compound & case & method & frozen-ion piezoelectric stress coefficient e33 [C m⁻²] & internal-relaxation part of the piezoelectric stress coefficient e33 [C m⁻²] & clamped-ion component C33 of the elastic tensor [GPa] \\
\hline
HfO2 in space group Pca2₁ (No. 29) & (101) thin film under +1% epitaxial strain, equal biaxial, single-domain, Cartesian 1 along the longest lattice vector, 3 along +P with fluorite as the zero of polarization & r2SCAN+rVV10 & 0.62 & -1.97 & 448 \\
Gd-substituted polar orthorhombic Hf0.5Zr0.5O2 with Gd on 12.5% of cation sites and 3.12% of the O sites vacant to compensate it & film orientation (111), biaxial strain -2%, alloy model: one Hf14Zr14Gd4O62 SQS, domain state: single, tensor axes: 1 = long axis, 3 = P direction from the fluorite reference & r2SCAN+rVV10 & 0.50 & -1.69 & 439 \\
Ba-substituted polar orthorhombic Hf0.5Zr0.5O2 with Ba on 3.12% of cation sites and 1.56% of the O sites vacant to compensate it & fully relaxed (zero stress), one Zr16Hf15BaO63 SQS realization, single ferroelectric domain, Voigt axes 1 ∥ long lattice vector and 3 ∥ P counted from fluorite & r2SCAN+rVV10 & 0.60 & -2.11 & 422 \\
Gd-substituted polar orthorhombic HfO2 with Gd on 12.5% of cation sites and 3.12% of the O sites vacant to compensate it & film orientation (111), biaxial strain -2%, alloy model: one Hf28Gd4O62 SQS, domain state: single, tensor axes: 1 = long axis, 3 = P direction from the fluorite reference & r2SCAN+rVV10 & 0.49 & -1.66 & 450 \\
Y-substituted polar orthorhombic HfO2 with Y on 6.25% of cation sites and 1.56% of the O sites vacant to compensate it & film orientation (001), biaxial strain +1%, alloy model: one Hf30Y2O63 SQS, domain state: single, tensor axes: 1 = long axis, 3 = P direction from the fluorite reference & r2SCAN+rVV10 & 0.56 & -2.17 & 433 \\
wurtzite AlN:Hf with 18.8% cation-site substitution and 6.25% of cation sites vacant for charge compensation & cell and ions relaxed to zero stress, one Al36Hf9N48 SQS cell, single ferroelectric domain & r2SCAN+rVV10 & -0.40 & 3.30 & 412 \\
wz-AlN:Ca,Si with 8.33% Ca and 8.33% Si as percentages of all cation sites & cell and ions relaxed to zero stress, one Al40Ca4Si4N48 SQS cell, single ferroelectric domain & r2SCAN+rVV10 & -0.44 & 1.96 & 450 \\
polar orthorhombic (Pca21) HfO2 with La on 6.25% of the cation sites and Ta on 6.25% of the cation sites & (001) film at -2% biaxial strain, one quasi-random Hf28La2Ta2O64 cell, single domain, axis 1 the long one and 3 along the polarization as counted from fluorite & r2SCAN+rVV10 & 0.66 & -1.66 & 463 \\
polar o-HfO2 with 6.25% of the cations replaced by Ti & film orientation (001), biaxial strain +1%, alloy model: one Hf30Ti2O64 SQS, domain state: single, tensor axes: 1 = long axis, 3 = P direction from the fluorite reference & r2SCAN+rVV10 & 0.61 & -2.69 & 448 \\
polar o-ZrO2 co-doped with cation-site Gd (12.5%) and anion-site F (6.25%) & fully relaxed (zero stress), one Zr28Gd4O60F4 SQS realization, single ferroelectric domain, Voigt axes 1 ∥ long lattice vector and 3 ∥ P counted from fluorite & r2SCAN+rVV10 & 0.57 & -1.99 & 400 \\
wz-AlN:Mg,Hf with 8.33% Mg and 8.33% Hf as percentages of all cation sites & (0001) film, ε_xx = ε_yy = +2%, single SQS cell (Al40Mg4Hf4N48), single ferroelectric domain & r2SCAN+rVV10 & -0.32 & 2.76 & 397 \\
Mg-substituted polar orthorhombic HfO2 with Mg on 3.12% of cation sites and 1.56% of the O sites vacant to compensate it & film orientation (001), biaxial strain -2%, alloy model: one Hf31MgO63 SQS, domain state: single, tensor axes: 1 = long axis, 3 = P direction from the fluorite reference & r2SCAN+rVV10 & 0.63 & -1.27 & 466 \\